Simulation summary

* SnGeO3 in R-3: HSE06 computed Eg 3.29 eV
* AlInPt in R-3m, no. 166: r²SCAN solar absorptance of a flat surface 22 %, plasmonic figure of merit −ε′/ε″ at 633 nm 3.05, reflectance (633 nm) 86 %, visible light transmittance of a film 10 nm thick 56 %, polarization contrast in reflectance at 633 nm 2 points, intermediate-to-maximum principal plasma frequency ratio 1